We ran TASK on near-interface V_O, monoclinic HfO2(001) on amorphous SiO2 (0.6 Å deep in a-SiO2, measured from interface 1) (remark: one site in one model; a metastable level in HSE06; the same calculation in HSE06 missed its lab check) and found that its thermodynamic transition level ε(+2/+1) referenced to the valence band maximum of monoclinic HfO2 is 4.56 eV and its thermodynamic transition level ε(+1/0) referenced to the valence band maximum of monoclinic HfO2 is 2.92 eV. When P diffusion into the Pd(111) surface (1.7 P/nm², most stable surface site → most stable subsurface site within the top 2.15 Å) is calculated with r2SCAN+rVV10 + harmonic transition-state theory on rescaled rev-vdW-DF2 geometries and vibrations (remark: not checked against measurements), the decimal logarithm of the rate constant k in reciprocal seconds at 200 °C is 1.5, the decimal logarithm of the rate constant k in reciprocal seconds at 300 °C is 3.5 and the decimal logarithm of the rate constant k in reciprocal seconds at 400 °C is 4.8. When an Au-for-Si substitution in 4H-silicon carbide (space group P6_3mc) (4H polytype, charge +1, spin 1, on the hexagonal site of Si, about Cs symmetry, nucleus: C with 3 Si at 1.87 to 1.90 Å and 1 Au at 2.09 Å, 3.45 Å from the atom with the most spin, mean of 2 alike) is calculated with r2SCAN on HSE06 geometries (remark: the ground state is unsure; in a test radical the isotropic part was over 25% off the all-electron value), the ¹³C Fermi contact term a is 11.2 MHz and the dipolar ¹³C hyperfine coupling constant T (A∥ = a_iso + 2T) is 6.92 MHz. When the etch reaction FeF3(s) + 2 Hhfac(g) → FeF(hfac)2(g) + 2 HF(g) of FeF3 bulk phase (space group R-3c) is calculated with r2SCAN+rVV10, the ΔE_rxn per atom removed (overall reaction) is 1.72 eV. When Cl on O's site next to Ta on Zr's site in monoclinic ZrO2 (space group P21/c) (charge -2, on the O site with 3 Zr at 2.05 to 2.16 Å) is calculated with r2SCAN (remark: such values missed their lab check, which had only other elements), the Zr 3d binding energy shift relative to defect-free bulk in the initial-state approximation (single atom 2.9 Å from the defect centre) is -0.35 eV, the initial-state Zr 3d BE shift vs. pristine bulk (one atom at 3.6 Å from the defect center, lower-valued of 2 distinct environments there) is -1.82 eV, the Zr 3d BE shift vs. defect-free bulk in the initial-state approximation (single atom 3.6 Å from the defect centre, higher-valued of 2 environments at this distance) is -0.07 eV, the Zr 3d binding energy shift relative to defect-free bulk in the initial-state approximation (single atom 4.0 Å from the defect centre) is -0.88 eV and the Zr 3d binding energy shift relative to defect-free bulk in the initial-state approximation (single atom 4.1 Å from the defect centre) is -1.13 eV. We ran r2SCAN + transition-state theory on an interstitial N2 molecule in amorphous In-Ga oxide (In:Ga = 3:1) (mean over sites beside voids) (remark: a learned potential made the glass; not checked against measurements; a lower hop is often missed; one hop doesn't show how mobile it is) and found that its log10(Γ/s⁻¹) for N2 site-to-site hopping via the lowest barrier, q = 0, T = 100 °C is -12.8, its log10(Γ/s⁻¹) for N2 site-to-site hopping via the lowest barrier, q = 0, T = 250 °C is -5.6 and its log10(Γ/s⁻¹) for N2 site-to-site hopping via the lowest barrier, q = 0, T = 400 °C is -1.6. We ran LAK on r2SCAN geometries on an O atom (bonded to 4 In; 2.78 Å from the defect) at an O vacancy holding one H (charge +1; as H on metal; the missing O was bonded to 4 In; nearest metals In at 2.3 Å, In at 2.4 Å, In at 2.5 Å, In at 2.6 Å and In at 3.5 Å) in am-In2O3 (remark: such values missed their lab check; a learned potential made the glass) and found that its C_Q(¹⁷O) is 2.51 MHz. When a Ca-for-Al substitution in wurtzite aluminum nitride (space group P6_3mc) (charge 0, spin 1/2, about Cs symmetry, nucleus: Al with 4 N at 1.86 to 1.90 Å, 1.9 Å from the atom with the most spin, mean of 2 alike) is calculated with DD-PBE0 on HSE06 geometries (remark: the isotropic part lacks core polarization), the a_iso(²⁷Al) is -27.6 MHz and the ²⁷Al anisotropic hyperfine constant b (A∥ = a + 2b) is 0.84 MHz. When a gain peak (mostly the O-H stretch of OH bonded to three Mo) in the infrared difference spectrum (after less before, reacting groups only, field normal to the surface, 20 cm-1 line width) of the step H2O → OH* + H* (H2O dissociates at a bond to H) on Mo(110) (clean) (1.1 nm² per periodic cell) is calculated with r2SCAN+rVV10 (remark: such values missed their lab check in r2SCAN+rVV10; the product may have lower forms), the ν̃_harm is 3746 cm^-1. When a Hf-for-Al substitution paired with a F-for-O substitution in θ-alumina (lowest-energy configuration for each charge state) is calculated with r2SCAN (remark: not checked against measurements), the (0/-) thermodynamic transition level above the valence band edge is 4.48 eV, the dε(0/-1)/dP, referenced to the VBM is 12 meV/GPa and the pressure dependence of the (0/-1) level depth below E_C, d(E_C − E_T)/dP is 32 meV/GPa. We ran r2SCAN on a Zn atom (bonded to 4 O and 1 H; to 4 O without the defect; 1.86 Å from the defect) at interstitial H (charge -1; as H on metal; nearest metals Zn at 1.7 Å, Zn at 1.9 Å, Zn at 2.5 Å, Zn at 2.8 Å and Zn at 3.1 Å) in In-Ga-Zn oxide (amorphous, 2:1:3 metal atomic ratio) (remark: not checked against measurements; a learned potential made the glass; usually not the lowest form at this charge; includes a lasting rearrangement of the glass; without the cell's charged background, about 0.2 eV higher per unit of positive charge; with the core hole its sign may differ) and found that its initial-state Zn 1s core-level shift (CLS) from the mean Zn binding energy in the defect-free film is -0.02 eV and its initial-state Zn 1s core-level binding energy shift relative to the same atom in the defect-free structure is -0.22 eV. We ran r2SCAN+rVV10//rev-vdW-DF2 on Cl adatom on Cl-precovered (9.2 per nm²), Si-terminated TaSi2(10-12) (slab cell with a surface area of 1.53 nm²) (remark: the same calculation in rev-vdW-DF2 missed its lab check on clean surfaces; the surface itself rearranges; the layer rearranges into a higher form than its reference, and a lower one may exist; an adsorbed state may be short-lived; the layer has a lower arrangement that the search missed; may include a further rebuilding of the surface; the layer is metastable) and found that its adsorption energy E_ads (negative = bound) is -2.35 eV and its adsorption energy relative to that on the clean surface (positive = destabilized) is 1.38 eV. We ran r2SCAN molecular dynamics on one impact of a neutral 15 eV Ar atom on initially bare Si(100), with buckled dimers (p(2×2)), after adding 10.2 Cl per nm² (incident along the normal, aimed at a point 0.1 Å from the middle of the widest gap between the top atoms, on a line that passes 0.29 Å from Cl 1.1 Å below the top and 0.60 Å from Si 3.0 Å below the top, slab at 0 K, depths below the host's highest atom, negative above it) (remark: one trajectory, not a mean) and found that its projectile's kinetic energy 1.3 fs into the simulation is 15.01 eV, its projectile's kinetic energy 8.9 fs into the simulation is 14.93 eV, its projectile's kinetic energy 16.7 fs into the simulation is 13.91 eV, its projectile's kinetic energy 25.2 fs into the simulation is 7.82 eV, its projectile's kinetic energy 29.7 fs into the simulation is 3.25 eV and its projectile's kinetic energy 53.5 fs into the simulation is 0.62 eV. When the third transition state in the aqueous cleavage of the Si-N bond of Si(NHSiH3)(NH2)2-NH2 (a cluster model of silicon nitride) by HF with HCl (3 further explicit waters, etchant at 1 mol/L, its parts already together, associative path; at this point: 2 H transfers) is calculated with ωB97M-V/SMD//B3LYP-D4, the Wiberg bond order (WBO) of the silicon–nitrogen bond to the leaving group is 0.45, the IAO-derived charge of the silicon center is 1.76 e and the net atomic charge of the leaving N from IAO population analysis is -0.77 e. We ran optB86b-vdW on r2SCAN geometries on vacancy-mediated migration of Bi in TiTaN2 (space group I4_1/amd) (alloy with ordered site occupancy, diffusing atom at a N lattice site, forming a pair with a missing N atom) (remark: the same calculation in r2SCAN missed its lab check; diffusion in real samples may be far faster) and found that its E_a for diffusion, equilibrium c_v, vs. N2 is 4.20 eV. We ran rev-vdW-DF2 on HCHO adsorbed on Si-terminated NiSi2(111) precovered with 15.6 Si per nm² (1.15 nm² cell) (remark: the surface itself rearranges; the layer rearranges into a lower form than its reference) and found that its d_min(C–Si), adsorbate C to surface Si is 1.94 Å, its d_min(O–Si), adsorbate O to surface Si is 1.72 Å, its adsorbate C–H bond length is 1.10 Å and its adsorbate C–O bond length is 1.45 Å.